DFT results

amorphous InGaZnO4 of low density (5.24 g/cm³), O atom (neighbours Ga at 1.86 Å (which has 4 O), Ga at 1.91 Å (4 O), In at 2.30 Å (5 O); 3.17 Å from the defect) at an O vacancy (charge +1; the missing O was bonded to 1 In and 2 Zn; nearest metals Zn at 2.1 Å, Zn at 2.2 Å, In at 2.2 Å, Zn at 3.5 Å and In at 5.0 Å) by HSE06 on r2SCAN geometries (remark: not checked against measurements; a learned potential made the glass; this form is never the stable one in HSE06) => contact hyperfine parameter for O-17 -54.0 MHz, principal ¹⁷O hyperfine coupling constant of smallest magnitude -47.3 MHz, ¹⁷O hyperfine principal value (intermediate in magnitude) -47.5 MHz, largest-magnitude principal value of the ¹⁷O hyperfine tensor -67.2 MHz